| crystal | symmetry | functional | ionization energy (IE) calculated with a semilocal XC functional [eV] | electron affinity at the semilocal level [eV] |
|---|---|---|---|---|
| SrZnO2(101) slab | Pnma | DFT-r2SCAN | 4.43 | 1.66 |